Calculated properties

r2SCAN+SOC gives defect chalcopyrite ZnGa2Te4 in I-4, tetragonal a undoped Seebeck coefficient (600 K) of -140 μV/K and a undoped Seebeck coefficient (900 K) of -121 μV/K.
HSE06+SOC gives electrons in CuMgInTe3 in Cm a highest power factor over relaxation time (with a coefficient of at least 100 microvolt per K, 300 K) of 3.2 ×10¹⁰ W/(m K² s).
r2SCAN gives ZrPd2Si2 in I4/mmm, tetragonal a plasma energy of 5.5 eV, a root mean square Fermi speed of 0.63 ×10⁶ m/s, a states of both spins at Fermi level of 0.46 per eV per atom, an electron phonon coupling lambda of 0.53, a transport electron phonon coupling of 0.57 and a phonon energy below which half of the transport coupling lies of 14 meV.
r2SCAN gives Mn2CrVSe6 in R3, rhombohedral a mean phonon frequency (Mn) of 173 cm-1, a mean phonon frequency (Cr) of 200 cm-1, a mean phonon frequency (V) of 181 cm-1 and a mean phonon frequency (Se) of 139 cm-1.
r2SCAN+U and HSE06 gives InV3O8 in P1, triclinic a largest longitudinal e of 1.50 C/m², a largest longitudinal d of 13.1 pC/N, a largest shear d of 19.6 pC/N, a size of hydrostatic d of 3.2 pC/N, a largest longitudinal g of 71.4 mV m/N and a largest thickness coupling k2 of 6.7 %.
r2SCAN+rVV10 gives C12H16AgBF4N4O2 in P-4 a highest phonon frequency of 3101 cm-1, a mean phonon frequency of 1056 cm-1, a Debye temperature of the mean phonon frequency of 2026 K, a widest phonon gap of 818 cm-1, a zero point energy of 196.4 meV/atom and an isochoric specific heat at 298 K of 0.968 J/(g K).
HSE06+SOC gives hole carriers in CaZn(SO4)2 in C2/m, monoclinic a Seebeck coefficient at 300 K (doping 1e+18 per cm³) of 648 μV/K, a Seebeck coefficient at 300 K (doping 1e+19 per cm³) of 450 μV/K, a Seebeck coefficient at 300 K (doping 1e+20 per cm³) of 258 μV/K and a Seebeck coefficient at 300 K (doping 1e+21 per cm³) of 120 μV/K.
r2SCAN gives IrO2 in P4_2/mnm, tetragonal a vibrational free energy (50 K) of 81 meV/atom, a vibrational free energy (100 K) of 80 meV/atom, a vibrational free energy (200 K) of 74 meV/atom, a vibrational free energy (298 K) of 61 meV/atom, a vibrational free energy (600 K) of -11 meV/atom and a vibrational free energy (1000 K) of -159 meV/atom.